First-principles data

ScSiO3 in P-31m by HSE06 => theoretical minimum direct band gap 4.64 eV
InAsTe3 in Cm by r2SCAN+rVV10 => volume per atom 29.8 Å^3/atom
ZrRhZn in Cmcm by r²SCAN => shear modulus of elasticity 62 GPa, tensile modulus 165 GPa
NbTiO4(1 0 0) slab in Cmmm by r²SCAN => r2SCAN molecular adsorption energy of CH4 -0.18 eV
MnCuSm2O6 in P2_1/c by HSE06 (remark: 4f moments left out) => net spin moment 0.40 μ_B/atom
Ga2InAg3Se6 in I-4, hydrogen at an interstitial site (H_i) by the study of a defect in DD-RSH-CAM (with r2SCAN+rVV10's lattice and size correction) => defect acceptor level above the VBM (DD-RSH-CAM) 1.62 eV, DD-RSH-CAM depth of the defect's deepest level from the nearer band edge 0.15 eV, interstitial H donor level below the CBM (DD-RSH-CAM) 0.15 eV, DD-RSH-CAM formation energy of H_i⁺ at the VBM referenced to H2 gas 0.49 eV
Au8Ta in Immm, spin-unpolarized by r²SCAN => volume per atom 17.5 Å^3/atom
BeIrCa(0 0 1) slab in P4/nmm by r2SCAN+rVV10 => E_surf 0.39 J/m^2